{"formula": "BP (boron monophosphide)", "sg": "F4̄3m, No. 216", "case": "(100) cleavage, complementary P- and B-terminated surfaces, initial interplanar distance 1.13 Å at the cleavage plane", "xc": "r²SCAN", "density of broken bonds [per nm²]": 19.5, "longitudinal elastic stiffness along the plane's normal [GPa]": 362}
{"formula": "TaN (tantalum(III) nitride)", "sg": "Fm3̄m, No. 225", "case": "(110) cleavage, tantalum and nitrogen in the top layer of each fracture surface, split between planes spaced 1.55 Å apart", "xc": "r²SCAN", "remark": "in r2SCAN the structure is unstable, or nearly so, even before it's strained", "density of broken bonds [per nm²]": 29.3}